Computed values

| compound | space group | case | functional | remark | energy of formation [eV] |
|---|---|---|---|---|---|
| Ba2RuH6 | Fm-3m, #225 | O_{i}^{×}, 36-site supercell, all Δμ = 0 relative to the elemental phases | DFT-HSE06 | doubtful: it includes the strain energy of another functional's geometry | -2.68 |
| MgFe6Ge6 | P6/mmm | neutral Ge vacancy (site 2 of 3), 39-atom cell, from the pure elements | DFT-PBEsol | - | 2.03 |